Calculated properties

Task: estimate the detailed balance with unit sticking on optB88-vdW//rev-vdW-DF2 result for NO* on Si-terminated PtSi(011) (setting with b < a < c) (remark: the same calculation in rev-vdW-DF2 missed its lab check on binding energies).
Answer: log10(kd/s⁻¹) for desorption at 200 °C 2.4, log10(kd/s⁻¹) for desorption at 300 °C 4.9 and log10(kd/s⁻¹) for desorption at 400 °C 6.6

Task: estimate the ωB97M-V/C-PCM//B3LYP-D4 result for the aqueous cleavage of the Si-N bond of Si(NH2)2F-NHSiH3 (a cluster model of silicon nitride) by F⁻ (6 further explicit waters, etchant at 1 mol/L, an alternative to the lowest path found, associative path) (remark: this method missed its lab check; ωB97M-V's Si-N barriers are far below those from measured etch rates).
Answer: Gibbs energy of activation at 25 °C taken as the largest increase from the reactants or any preceding minimum 71.0 kJ/mol

Task: estimate the RPBE//rev-vdW-DF2 result for surface decomposition of SiClI₃* to SiI₃* + Cl* on the Si termination of tetragonal-phase WSi₂(112) (remark: an adsorbate has partly split; the reactant is unbound in this method, so this means little).
Answer: activation barrier relative to the adsorbed reactant 0.38 eV

Q: What does PBEsol at r²SCAN's lattice give for H in an interstitial position neighboring F incorporated on the O sublattice in θ-Al₂O₃ (charge 0, at a 3-fold site of O, C1 symmetry, local vibrational mode: the highest of 3, mainly a stretch of Al-H) (remark: rough, as the stretch pulls hard on its neighbours)?
A: The harmonic vibrational frequency is 1921 1/cm.

Task: estimate the r²SCAN+rVV10 result for wurtzite GaN with Mg on 16.7% of the cation sites and Si on 16.7% of the cation sites ((0001) film at -2% biaxial strain, one quasi-random Ga32Mg8Si8N48 cell, single domain) (remark: not checked against measurements).
Answer: piezoelectric coefficient e33 0.64 C/m², piezoelectric coefficient e31 -0.63 C/m², piezoelectric coefficient e15 -0.43 C/m² and e31,f -0.80 C/m²

Task: estimate the r²SCAN result for an O atom (bonded to 3 In; 3.08 Å from the defect) at an O vacancy holding one H (charge +1; as H on metal; the missing O was bonded to 2 In, 1 Ga and 1 Zn; nearest metals Ga at 1.9 Å, Zn at 2.5 Å, In at 2.7 Å, In at 3.1 Å and In at 3.6 Å) in In-Ga-Zn oxide (amorphous, 3:2:1 metal atomic ratio) (remark: not checked against measurements; a learned potential made the glass; without the cell's charged background, about 0.2 eV higher per unit of positive charge; with the core hole its sign may differ).
Answer: initial-state O 1s core-level binding energy shift relative to the O average in the defect-free film -0.35 eV and initial-state oxygen 1s core-electron binding energy minus that of the same atom without the defect 0.16 eV

Task: estimate the HSE06 result for C incorporated on the Ce sublattice in cubic CeO₂ (remark: r2SCAN misplaces the host's 4f levels; the host's gap may be too narrow).
Answer: (4+/0) level relative to the valence band maximum 1.26 eV and (4+/0) level's depth below the conduction band minimum 2.37 eV

Q: What does r²SCAN give for F on O's site next to a vacancy of Zr in monoclinic ZrO2 [P21/c] (charge -3, on the O site with 3 Zr at 2.05 to 2.16 Å, atom: F with 2 Zr at 2.08 to 2.18 Å and 2 O at 2.52 to 2.69 Å, part of the defect)?
A: The ground-state Bader charge of F is -0.76 e.

Task: estimate the HSE06 result for interstitial H near the interface of SiO2 on Si(110) (2.2 Å into the Si from interface 1, bonded to 2 Si at charge +1, bonded to 1 Si at charge -1) (remark: one site in one model; a metastable level; this method missed its lab check).
Answer: 0/-1 CTL with respect to the VBM of Si 0.62 eV, trap level depth Ec − Et for the 0/-1 transition, relative to Ec of silicon 0.51 eV, thermodynamic charge-state transition energy (0/-1) measured from the valence band top of amorphous SiO₂ 4.16 eV and Ec − E(0/-1), amorphous SiO₂ 3.32 eV

Task: estimate the r²SCAN result for La₁₁Ni₄In₉ [Cmmm] (r2SCAN-optimized geometry with lattice parameters c < a < b).
Answer: ballistic conductance per unit area across the (111) plane 0.335 ×10¹⁵ S/m²

Q: What does LDA on r²SCAN+rVV10 geometries give for a zero-bias junction of w-Al₀.₆₇Sc₀.₃₃N(0001) with N-terminated NbN(111) on both sides (tFE = 8 cation layers, ordered alloy (minority-cation zigzag chains), B1-NbN strained to match the FE, single domain, abrupt electrode/FE interfaces) (remark: the same calculation in HSE06 missed its lab check; the electrode is strained by up to 5.0%; an electrode reconstructed)?
A: The electron Schottky barrier height with polarization pointing away from the interface is 1.37 eV, the electron Schottky barrier height with polarization pointing toward the interface is 1.25 eV, the hole Schottky barrier height with polarization pointing away from the interface is 1.43 eV and the hole Schottky barrier height with polarization pointing toward the interface is 1.55 eV.

Task: estimate the r²SCAN result for Ti-doped polar orthorhombic ZrO₂ (Pca2₁) with Ti on 3.12% of cation sites (unstressed, one Zr₃₁TiO₆₄ special quasi-random structure, single-domain, long axis labelled 1, positive 3 along the polarization relative to the fluorite parent phase) (remark: not checked against measurements).
Answer: piezoelectric tensor component d33 -2.3 pm/V, piezoelectric tensor component d31 -6.7 pm/V, piezoelectric tensor component d32 -3.4 pm/V, piezoelectric tensor component d15 -5.9 pm/V, piezoelectric tensor component d24 8.0 pm/V and effective thin-film piezoelectric constant d33,f, clamped in plane, along c -4.86 pm/V

Q: What does rev-vdW-DF2 with spin-orbit coupling give for a 4-layer stack of WSe2 in AbA BcB CaC AbA stacking (sites lettered from the bottom, anions in capitals, doped by two symmetric gates, carriers at 300 K, atoms held fixed) (remark: not checked against measurements)?
A: The carrier fraction in layer 1 (counted from the bottom) at 3×10¹³ cm⁻² hole doping is 0.23, the carrier fraction in layer 2 (counted from the bottom) at 3×10¹³ cm⁻² hole doping is 0.16, the carrier fraction in layer 3 (counted from the bottom) at 3×10¹³ cm⁻² hole doping is 0.18, the carrier fraction in layer 4 (counted from the bottom) at 3×10¹³ cm⁻² hole doping is 0.42, the carrier fraction in layer 1 (counted from the bottom) at 1×10¹³ cm⁻² hole doping is 0.08 and the carrier fraction in layer 2 (counted from the bottom) at 1×10¹³ cm⁻² hole doping is 0.19.

Q: What does PBE0-D3(BJ) on r²SCAN+rVV10 geometries give for the reaction Si-CH3 + H2 → Si-H + CH4 of one molecule with one Si-CH3 bond in porous organosilica glass (SiCOH) with Me/Si = 2/3 (simulation cell: Si₂₇C₁₈O₄₅H₅₄) (scission of a representative 1.83 Å bond, with 3 O and 1 C around the attacked silicon and 3 H and 1 Si around the leaving carbon, whose other bonds lie 110°, 110° and 112° from it) (remark: not checked against measurements; the glass is a bond-switching model)?
A: The pre-reactive complex energy relative to the separated reactants (free molecule and empty glass) is -0.11 eV.

Task: estimate the HSEsol result for a substitutional Ga dopant neighboring a substitutional B dopant in diamond cubic Si [Fd3̄m] (ground-state configuration in each charge state).
Answer: relaxation volume for q = -1, EF at the VBM -13.4 Å³, defect relaxation volume in charge state -1 at EF = E_CBM -10.6 Å³, gradient of formation energy against tensile biaxial strain, (001) plane, charge -1, p-type limit (EF at VBM) 104 meV/%, dE_f/dε for uniaxial stress ∥ [110] (ε > 0 in tension, q = -1, EF = E_VBM, min. over orientations) 28 meV/% and formation energy change per unit tensile strain under [110] uniaxial stress, highest value over orientations, q = -1, EF at the valence band maximum 68 meV/%

Q: What does optB88-vdW//r²SCAN+rVV10 give for the reaction [C2H5S]* + HfCl4 → Cl* + [C2H5S]HfCl3 at a full inhibitor layer of ethanethiol (bound by EtSH + OH* → C2H5S* + H2O; 3.3 per nm²) on a-HfO₂ with an OH site density of 6.7 sites/nm² (1.19 nm² periodic slab model) (remark: not checked against measurements; one patch of a glass that a learned potential made)?
A: The ΔE_rxn (separated reactants → separated products) is 0.18 eV.